First-principles data

compound  symmetry  method  volume [Å³/atom]
CuFeCrO<sub>4</sub>  No. 91  r2SCAN+U  10.4
Ba<sub>2</sub>BiTaS<sub>6</sub>  No. 12  r2SCAN+rVV10  25.9